Computed values

Q: What does r2SCAN meta-GGA give for a Zn atom (bonded to 4 O; 3.92 Å from the defect) at interstitial H (charge -1; as a hydroxyl; nearest metals Zn at 2.4 Å, Zn at 2.4 Å, Ga at 2.5 Å, Zn at 2.6 Å and Ga at 2.8 Å) in amorphous In-Ga-Zn-O (In:Ga:Zn = 4:2:3) (remark: not checked against measurements; a learned potential made the glass; it may ionize in a larger cell; metals trap two of the electrons, and in HSE06 such forms are almost never as stable as charge +1; without the cell's charged background, about 0.2 eV higher per unit of positive charge; with the core hole its sign may differ)?
A: The initial-state Zn 1s core-level shift (CLS) from the mean Zn binding energy in the defect-free film is -0.24 eV and the initial-state Zn 1s core-level binding energy shift relative to the same atom in the defect-free structure is -0.18 eV.

Q: What does PBE0-D3(BJ) give for the gas-phase reaction Ni(MeCp)2 + NH3 → Ni(MeCp)(NH2) + MeCpH (remark: not checked against measurements)?
A: The heat of reaction at 298 K (ΔH, negative if exothermic) is 118.6 kJ/mol and the entropy change of the reaction at 298 K and 1 bar is 48 J/(mol K).

Q: What does ωB97M-V/SMD//B3LYP-D4 give for the aqueous cleavage of the Si-N bond of Si(NH2)2F-NHSiH3 (a cluster model of silicon nitride) by NH3 (3 further explicit waters, etchant at 1 mol/L, associative path) (remark: this method missed its lab check; the change with temperature is unreliable; probably overstates the barrier, as another protonated group would leave first; ωB97M-V's Si-N barriers are far below those from measured etch rates)?
A: The Gibbs energy of activation at 80 °C taken as the largest increase from the reactants or any preceding minimum is 92.0 kJ/mol and the common logarithm of the transition-state theory (TST) rate per bond per second in 1 molar etchant at 80 °C is -0.7.

Task: estimate the DD-RSH-CAM result for Ti on Al's site in CuAu-ordered GaAlAs2 (P-4m2) (an ordered alloy) (remark: this method missed its lab check on levels).
Answer: PL FWHM (300 K, hole capture, initial charge -1) 0.20 eV

Q: What does r2SCAN + T-matrix and Boltzmann transport give for interstitial As in wurtzite AlN (P63mc) (charge -1, no free-carrier scattering, averaged over directions) (remark: this method missed its lab check on dopants that give free carriers; the defect's scattering is probably a little low; rough, as an atom is too loosely held to be harmonic)?
A: The kL (300 K, defect conc. 1e17 cm⁻³) is 339 W/m-K, the phononic thermal conductivity at 300 K with 1 × 10¹⁸ defects per cubic centimeter is 308 W/m-K, the phononic thermal conductivity at 300 K with 1 × 10¹⁹ defects per cubic centimetre is 204 W/m-K and the κ_latt(300 K) at a defect concentration of 1×10²⁰ cm⁻³ is 68.8 W/m-K.

Q: What does transition-state theory on r2SCAN+rVV10 (no better than guessing on published processes) give for the initial uptake of tetrakis(dimethylamido)molybdenum with no inhibitor on bare Mo(110) versus AlN(0001), with NH2 on three in four of the top Al atoms and NH3 on the rest (p_precursor = 10 Pa) (remark: this method missed its lab check on sticking probabilities; first steps on ideal surfaces, not a film's selectivity; this approach missed its lab check on selectivity; uptake on AlN may be too low; uptake on Mo(110) may be too high)?
A: The base-10 logarithm of the uptake rate on Mo(110) relative to AlN at 150 °C is 20.3, the base-10 logarithm of the uptake rate on Mo(110) relative to AlN at 250 °C is 18.0 and the base-10 logarithm of the uptake rate on Mo(110) relative to AlN at 350 °C is 16.5.

Task: estimate the HSE06 hybrid DFT result for V_O near the a-Al2O3/a-SiO2 interface (0.1 Å deep in the a-SiO2 layer measured from interface 2, bonded to 1 Al and 1 Si) (remark: one site in one model; a metastable level; includes a wider rearrangement of the stack; not converged with the cell's size; this method missed its lab check).
Answer: (+1/0) charge transition level above the VBM of amorphous Al2O3 1.49 eV, EC − Et (+1/0, a-Al2O3) 3.95 eV, (+1/0) charge transition level above the VBM of amorphous SiO2 1.97 eV and EC − Et (+1/0, a-SiO2) 5.50 eV

Q: What does ωB97M-V/SMD//B3LYP-D4 give for the second intermediate in the aqueous cleavage of the Si-Si bond of SiH(OH)-SiH2 in the ring SiH(OH)(SiH2)3 (a cluster model of amorphous silicon) by OH⁻ (3 further explicit waters, etchant at 1 mol/L, associative path; at this point: with the bond broken and a new group on the center)?
A: The partial charge on the central Si from IAO population analysis is 1.24 e and the net atomic charge of the leaving Si from IAO population analysis is -0.35 e.

Task: estimate the RPBE ΔSCF on r2SCAN+rVV10 geometries result for an N atom (bonded to 2 H, and to Al and Ni of the surface) of intact adsorbed NH2 on clean NiAl(110) (adsorbed at a surface density of 1.08 × 10¹⁴ per cm²) (remark: its lab check passed, but had no case like this).
Answer: binding energy Eb of the nitrogen 1s level with respect to the Fermi energy after calibration to one experimental line 398.03 eV

Q: What does r2SCAN meta-GGA give for a Ga atom (neighbours O at 1.90, 1.90, 1.92, 1.99 and 2.00 Å; nearest metal Ga at 2.84 Å; 3.65 Å from the defect) at an O vacancy (charge +1; the missing O was bonded to 3 Ga; nearest metals Ga at 1.7 Å, Ga at 2.1 Å, Ga at 2.4 Å, Ga at 2.6 Å and Ga at 3.3 Å) in Ga2O3 with an amorphous structure (remark: not checked against measurements; a learned potential made the glass; this method's Ga and In couplings were 30 to 70% too small in two measured radicals; the isotropic part lacks core polarization; this form is never the stable one in HSE06)?
A: The Ga-69 isotropic HFCC is 37.9 MHz, the principal value of A(⁶⁹Ga) with the smallest magnitude is 36.2 MHz, the intermediate-magnitude principal value of the ⁶⁹Ga hyperfine tensor is 36.6 MHz and the ⁶⁹Ga HFC tensor principal value of greatest magnitude is 40.8 MHz.

Task: estimate the r2SCAN meta-GGA result for an O atom (bonded to 2 Ga and 2 Zn; 2.75 Å from the defect) at an O vacancy holding two H (charge 0; as two H on metals; the missing O was bonded to 2 In, 1 Ga and 1 Zn; nearest metals Ga at 1.7 Å, Zn at 2.0 Å, In at 2.2 Å, In at 2.6 Å and Zn at 3.3 Å) in a-InGaZnO4 (cooling rate 3 K/ps) (remark: such values missed their lab check; a learned potential made the glass).
Answer: nuclear quadrupole coupling constant C_Q of ¹⁷O 2.70 MHz and asymmetry ηQ of the quadrupole coupling tensor 0.69

Q: What does CCSD(T)//ωB97X-D3(BJ) give for the reaction MoO2Cl(NH2)(g) + e⁻ → MoO2Cl⁻(g) + NH2⁺(g) + e⁻ (remark: not checked against measurements; some of this molecule's thresholds have a large triples correction; a ground state's spin is unsure)?
A: The Eth (thermochemical, 0 K) is 12.65 eV.

Task: estimate the r2SCAN + Landauer transport result for the (101) symmetric tilt grain boundary about the [010] axis in θ-CuAl2, with Mg replacing Al (1.08 at/nm² of solute) (remark: this method missed its lab check on pure metals' clean boundaries; a lower structure of the clean boundary exists; may not be converged).
Answer: added area-specific resistance vs. the undoped boundary 0.026 fΩ m², resistance–area product (RA) 0.694 fΩ m², 1 − T̄ (T̄ = mean electron transmission probability) 40.4 % and Landauer conductance per unit area 0.5817 ×10¹⁵ S/m²

Task: estimate the RPBE//rev-vdW-DF2 result for the CH3C(C)CCH2 + O → CH3C(C)CCH + OH reaction with all species adsorbed on Ru(0001).
Answer: ΔE‡ from the separately adsorbed reactants 1.53 eV

Task: estimate the ωB97M-V//ωB97X-D3(BJ) result for the TaCl2Br2⁺ + Br dissociation channel of the isolated, rearranged TaCl2Br3⁺ ion (remark: not checked against measurements).
Answer: dissociation energy (T = 0 K) 0.42 eV

Q: What does r2SCAN ΔSCF on r2SCAN+rVV10 geometries give for a surface Co atom (bonded to H and 9 Co, and to Si of the adsorbate; 0.1 Å above the adsorbate-free surface's top heavy atom) beside reacted SiH(NMe2)3 (split into C6H18N3Si (on Co) and H (on Co)) on bare Co(0001) (coverage 1.19 per nm²) (remark: its lab check passed, but had no case like this; other products may be lower; about the mean of a spin-split line)?
A: The Co 2p3/2 chemical shift referenced to the substrate's own Co 2p3/2 line is 0.01 eV, the initial-state contribution to the substrate-referenced cobalt 2p3/2 binding-energy shift is -0.10 eV and the Co 2p3/2 core-level shift from the substrate line (final-state part only) is 0.11 eV.

Task: estimate the HSE06 hybrid DFT result for the Cr_i defect in zinc-blende SiGe (F-43m) (ordered phase of the alloy, minimum-energy defect configuration at each q) (remark: not checked against measurements).
Answer: formation enthalpy change ΔHf of the defect (q = +1, EF = E_VBM) at -1.5% hydrostatic volumetric strain 93 meV, formation enthalpy change ΔHf of the defect (q = +1, EF = E_VBM) at +1.5% hydrostatic volumetric strain -89 meV, formation enthalpy change of the defect in charge state +1 with -2% equibiaxial strain in the (001) plane, Fermi energy at the valence-band edge 258 meV, formation enthalpy change of the defect in charge state +1 with +2% equibiaxial strain in the (001) plane, Fermi energy at the valence-band edge 19 meV, ΔEf (q = +1, EF = E_VBM) at -1% strain under uniaxial stress along [110] 108 meV and ΔEf (q = +1, EF = E_VBM) at +1% strain under uniaxial stress along [110] 4 meV

Q: What does r2SCAN+rVV10 give for non-polar orthorhombic (Pbcn) Hf0.5Zr0.5O2 with In on 6.25% of the cation sites and Ta on 6.25% of the cation sites (stress-free, one quasi-random Hf14Zr14In2Ta2O64 cell)?
A: The effective CN of Ta is 5.7, the mean bond length at Ta sites is 1.986 angstrom, the effective CN of O is 2.9 and the mean bond length at O sites is 2.082 angstrom.

Task: estimate the r2SCAN+rVV10 result for TaCl5 on clean Mo(110) (intact molecule, surface coverage 0.89 nm^-2) (remark: at best metastable, as a reacted form is lower in r2SCAN+rVV10).
Answer: surface deformation energy 0.38 eV, distortion energy of the adsorbate, E_dist,ads 2.80 eV, interaction term of the adsorption energy, with adsorbate and surface in their deformed geometries -7.62 eV, dispersion component of the adsorption energy from the nonlocal correlation functional -0.85 eV, ZPE change on adsorption 0.00 eV and highest harmonic wavenumber of the adsorbate 323 cm-1

Q: What does DFT (PBEsol) give for a V_Al-Ge_Al pair in alpha-Al2O3 (ground-state configuration along the migration path) (remark: a rival form or path lies close; not checked against measurements)?
A: The lowest principal elastic dipole moment at charge -2 and EF = Ev (positive sign: defect expands the lattice) is 3.6 eV, the intermediate principal component of the defect elastic dipole in charge state -2, Fermi energy at the valence-band maximum, positive for a defect that expands the host is 12.4 eV and the largest principal value of the elastic dipole tensor in charge state -2 with the Fermi level at the VBM (positive for lattice expansion) is 12.4 eV.

Task: estimate the r2SCAN + one-dimensional multiphonon theory with HSE06 coupling result for a V_O-In_Hf pair in monoclinic HfO2 (O site type: 3 × Hf at mean 2.08 Å, spin polarization 0 μB at q = -1 and 1 μB at q = -2) (remark: one charge would lose its carrier to a band; such values missed their lab check badly, and real capture can be far faster).
Answer: electron trapping cross-section at 300 K, direct multiphonon mechanism, trap charge -1 before capture 1.5e-20 cm²

Task: estimate the r2SCAN+rVV10 result for a 180°-twisted SnS2 bilayer with AbC AcB stacking (vertical pressure Pz = 2 GPa, site labels in bottom-up order, uppercase anions) (remark: not checked against measurements).
Answer: VBM relative to the vacuum level above (at 0.45 of the way from Γ to K) -7.028 eV, layer-projected weight of the valence band maximum (VBM) on layer 1 from the bottom 49 %, layer-projected weight of the valence band maximum (VBM) on layer 2 from the bottom 51 %, EC(M) − E_vac,top -5.243 eV, fraction of the CBM probability density in layer 1 from the bottom 33 % and fraction of the CBM probability density in layer 2 from the bottom 67 %

Q: What does HSE06 ΔSCF on r2SCAN geometries give for a Ga atom (neighbours O at 1.83, 1.87, 1.89, 1.89 and 2.21 Å; nearest metal In at 2.82 Å) in amorphous In-Ga oxide (In:Ga = 3:1) (defect-free, quenched sample 4) (remark: not checked against measurements; a learned potential made the glass)?
A: The Ga 2p chemical shift in binding energy, referenced to the average of all Ga sites in the defect-free film is 0.04 eV.

Q: What does r2SCAN meta-GGA give for N on O's site in amorphous Ga-Zn oxide (Ga:Zn = 5:1) (at an O site originally bonded to Ga at 1.85 Å, Ga at 1.85 Å, Ga at 1.89 Å) (remark: a learned potential made the glass; not checked against measurements, and a related check on crystals missed; one site in one model)?
A: The transition level ε(+/-) measured from the VBM is 1.23 eV.

Task: estimate the HSE06 on r2SCAN+rVV10 geometries result for the 180° domain wall on (21-30) in wurtzite Ga0.750Sc0.250N (an IDB* with a kink every 2½ cells, whose step moves those kinks, one random arrangement of 216 sites) (remark: not checked against measurements).
Answer: areal energy density of the domain wall 257 mJ/m²

Q: What does transition-state theory on optB88-vdW//r2SCAN+rVV10 give for (cyclopentadienyl)tris(dimethylamido)hafnium adsorbed on a full inhibitor layer of benzenethiol (bound by PhSH → C6H5S* + ½ H2; 5.4 per nm²), less one molecule per cell, on clean Cu(111) (supercell area of 1.48 nm²) (remark: not checked against measurements; with estimated vibrations)?
A: The log10 of the rate coefficient for molecular desorption in s⁻¹ at 150 °C is 10.1, the log10 of the rate coefficient for molecular desorption in s⁻¹ at 250 °C is 11.8 and the log10 of the rate coefficient for molecular desorption in s⁻¹ at 350 °C is 13.0.

Task: estimate the HSE06 hybrid DFT result for a Si atom (bonded to 1 H at 1.47 Å and 3 O at 1.61 to 1.64 Å; 3.6 Å into the amorphous SiO2 from the interface) in a stack of SiO2/Si(001) (model 3) (remark: one small model of the interface).
Answer: ground-state IAO charge of Si 1.59 e

Task: estimate the HSE06 on r2SCAN geometries result for an O atom (neighbours Ga at 1.84 Å (which has 4 O), Ga at 1.99 Å (5 O), In at 2.19 Å (5 O); H at 1.93 Å; 1.93 Å from the defect) at interstitial H (charge 0; as H on metal; nearest metals Ga at 2.1 Å, Ga at 2.2 Å, Ga at 2.9 Å, Ga at 2.9 Å and In at 3.1 Å) in amorphous indium-gallium oxide (1:5 In:Ga) (remark: a learned potential made the glass; the structure isn't a minimum in HSE06; this form is never the stable one in HSE06).
Answer: ¹⁷O isotropic hyperfine coupling constant -66.0 MHz, ¹⁷O hyperfine principal value (smallest in magnitude) -32.0 MHz, ¹⁷O hyperfine coupling Ayy (intermediate-magnitude principal value) -33.0 MHz and largest-magnitude principal value of the ¹⁷O hyperfine tensor -133 MHz

Task: estimate the PBE0-D3(BJ) result for the gas-phase reaction HfBr2 → HfBr + Br.
Answer: Hf-Br bond length to the leaving ligand in the reactant 2.460 angstrom, sum of Wiberg-Mayer bond orders to the leaving ligand 1.04, relaxed stretching force constant of the bond being broken 204 N/m, total Bader charge of the departing ligand in the reactant complex -0.66 e and De to unrelaxed fragments 476 kJ/mol

Task: estimate the r2SCAN-D4//ωB97X-D3(BJ) result for the gas-phase dissociative ionization e⁻ + ZnMe(CF3) → Zn(CF3) + CH3⁺ + 2 e⁻ (remark: not checked against measurements).
Answer: Eth (thermochemical, 0 K) 13.08 eV

Q: What does r2SCAN+rVV10 give for wurtzite GaN with Li on 4.17% of the cation sites and P on 4.17% of the cation sites (stress-free, one quasi-random Ga44Li2P2N48 cell, single domain)?
A: The clamped-ion contribution to the piezoelectric constant e33 is -0.84 C m⁻², the piezoelectric tensor component e33, internal-displacement contribution is 1.61 C m⁻² and the clamped-ion elastic stiffness C33 is 464 GPa.

Q: What does CCSD(T)//ωB97X-D3(BJ) give for the appearance of Cl⁺ from gaseous Hf(SiH3)Cl3 under electron impact (co-products: Hf(SiH3)Cl2 + 2 e⁻) (remark: not checked against measurements)?
A: The Eth (thermochemical, 0 K) is 18.31 eV.